rhombohedral GeBiSbTe₄ (R3m), neutral Te vacancy defect (next to 3 Ge and 3 Sb), 28-atom simulation cell by PBE → calculated HOMO-LUMO energy gap ΔE$_{HL}$ 0.143 eV
Ti2HfCN2 (P3m1) by PET-MAD-S 1.6 (machine-learned potential) → Hill-averaged shear modulus G$_{H}$ 167.4 GPa, Hill-averaged Young's modulus 408.9 GPa, elastic stiffness constant C$_{11}$ 462.0 GPa, elastic stiffness constant C$_{12}$ 136.2 GPa, elastic stiffness constant C$_{13}$ 145.7 GPa, elastic stiffness constant C$_{33}$ 423.8 GPa
ordered Ga$_{1.5}$Al$_{0.5}$O$_{3}$ (Cm), neutral missing O atom (V$_\text{O}$) (site 2 of 6), 30-atom supercell, referenced to the pure elements by vdW-DF-cx (remark: doubtful: it includes the strain energy of another functional's geometry) → ΔE$_{f}$ 4.17 eV
Li$_{2}$FeP$_{2}$S$_{6}$ (P312), Te-for-S substitution (Te$_\text{S}$), with 16.7% tellurium by PBE → net spin magnetisation per cell 4 μB, largest atomic spin magnetic moment 3.162 μB
AlB$_{2}$P$_{2}$As(11$\bar{2}$0) surface (P3m1), slab thickness = 5.0 Å by PBEsol → average nearest-neighbor distance 2.039 angstrom, extent of the slab's atomic coordinates along the surface normal 4.418 angstrom, separation of the closest pair of atoms 1.936 angstrom
FeMo$_{3}$ (Fm$\bar{3}$m) by PBEsol → volume per atom 14.3 Å³ per atom
ordered Ga$_{0.5}$Al$_{0.5}$P(11$\bar{2}$0) surface (P3m1), slab thickness = 7.6 Å by HSE06@PBE → IP 6.15 eV
InGaAlSb3 (Imm2), (100) surface, 6.6 Å film by PBE+D3 (remark: doubtful: it includes the strain energy of another functional's geometry) → surface energy per unit area 0.65 J/m²
CrB-type NiB(001) surface, slab thickness = 5.9 Å by PBEsol → work function φ 5.27 eV
trigonal WVS₃Se (P3m1), neutral Se vacancy defect, relative to the pure elements, supercell of 24 atoms by r2SCAN (remark: doubtful: it includes the strain energy of another functional's geometry) → ΔE$_{f}$ 2.46 eV
In$_{2}$GeSiO$_{7}$ (Cm) by HSE03 → calculated largest energy gap near the Fermi level 3.690 eV, calculated HOMO-LUMO energy gap ΔE$_{HL}$ 3.690 eV
MgSc (C2/m) by MACE-MPA-0 (machine-learned potential) → volume per atom 23.8 Å³ per atom
SnPtSe$_{4}$ (C2/m), 2D sheet, 1 ML by vdW-DF-cx → IP 5.61 eV
AuInSn(001) surface (C2/m), slab thickness = 5.8 Å by PET-OMAD-S (machine-learned potential) → surface energy per unit area 0.39 J/m²
ordered Hf$_{0.8}$Ti$_{0.2}$Se$_{2}$ (C2/m), 2D sheet, 1 ML by PBE+D3(BJ) → electron affinity (EA) 5.25 eV
ordered CoGe$_{0.5}$Si$_{0.5}$ (P2$_{1}$) by SevenNet-l3i5 (machine-learned potential) → volume per atom 11.7 Å³ per atom
LiAg2 (P2/m), (001) surface, 13.5 Å film by LDA → work function φ 3.59 eV
ordered Hf$_{0.5}$Zr$_{0.5}$O$_{2}$ (P2$_{1}$/m) by HSE06@PBE → calculated energy band gap 6.23 eV
Sb$_{2}$Te$_{3}$ (R$\bar{3}$m), 2D sheet, 3L by r2SCAN → orientationally averaged effective hole mass (harmonic average) 0.111 mₑ
InAl2P3 (Imm2), (100) surface, 7.9 Å film by LDA → electron affinity (EA) 4.33 eV
TiGeSb(100) surface (P4/nmm), slab thickness = 5.5 Å by PBEsol → average nearest-neighbor distance 2.712 angstrom, extent of the slab's atomic coordinates along the surface normal 3.767 angstrom, separation of the closest pair of atoms 2.626 angstrom
GaN, neutral missing Ga atom (V$_\text{Ga}$), 36-site supercell, μ_Ga at the Ga-rich limit by PBE+D3(BJ) (remark: doubtful: it includes the strain energy of another functional's geometry) → ΔE$_{f}$ 7.35 eV
ordered Sc$_{0.5}$Al$_{0.5}$N(010) surface (Pna2$_{1}$), slab thickness = 13.7 Å by BLYP → IP 4.40 eV
ordered CdS$_{0.2}$Te$_{0.8}$ (Cm), neutral S self-interstitial (S$_\text{i}$), supercell size: 30 atoms by r2SCAN → calculated largest energy gap near the Fermi level 1.144 eV, calculated HOMO-LUMO energy gap ΔE$_{HL}$ 1.144 eV